Calculated properties

Pt6GeSi2 in Cmcm / SCAN (remark: doubtful: it includes the strain energy of another functional's geometry) / total energy with respect to the Fmmm-ordered phase -5.461 meV per atom
VZrInAl in P4mm / LDA / mean density of states in a window of roughly ±0.2 eV centred on E_F 0.736 states/eV per atom